Calculated properties

When wurtzite AlN co-doped with 12.5% Mg and 12.5% Hf on the cation sublattice, with the dopants filling adjacent basal planes one after another (Al36Mg6Hf6N48 periodic cell, no epitaxial constraint, relaxed lattice, free of domain walls) is calculated with r2SCAN+rVV10 (remark: this method missed its lab check), the piezoelectric strain constant d33 is 5.8 pm/V, the piezoelectric strain constant d31 is -2.4 pm/V, the piezoelectric strain constant d15 is -5.3 pm/V and the clamped-film piezoelectric coefficient d33,f along c is 4.10 pm/V.